First-principles data

1. YAlO3 (C2/m): GGA-PBE mean first-shell distance ⟨R⟩ for the Y site 2.277 Å